Calculated properties

According to r2SCAN, a (111) slab of As4 La3 Rh7 [C2/m] has an E_surf of 1.19 J m-2. At the r2SCAN+D4 level, the (11-20) surface of Ge8Te7Se [R3m] shows an E_surf of 0.43 J m-2. At the PBEsol level, a (112) slab of Al1 Co2 Pr2 [Immm] (no spin) shows an E_surf of 1.17 J m-2. At the r2SCAN level, the (110) surface of CaPt2Zn4 [P42/mnm] shows an E_surf of 1.19 J m-2. At the r2SCAN+rVV10 level, a (110) slab of As1 N9 [P21/c] shows an E_surf of 0.15 J m-2. According to r2SCAN, a (0001) slab of Bi1 O6 Pr3 [R-3] has an E_surf of 0.78 J m-2. According to r2SCAN+rVV10, the (131) surface of La2ZnO4 [Cmce] has an E_surf of 1.19 J m-2. At the r2SCAN+rVV10 level, a (111) slab of Br1 Hg2 I3 [Cm] shows an E_surf of 0.15 J m-2. At the r2SCAN level, a (21-30) slab of CaCu5-type SrCu5 [P6/mmm] shows an E_surf of 1.13 J m-2. According to r2SCAN, the (311) surface of SrNb2O6 [Pbcn] has an E_surf of 0.89 J m-2. According to r2SCAN, a (110) slab of Al3 Fe1 Mn2 [P4/mmm] has an E_surf of 1.76 J m-2. At the r2SCAN level, a (111) slab of Ga16 Ni7 Ti6 [Fm-3m] (no spin) shows an E_surf of 1.47 J m-2.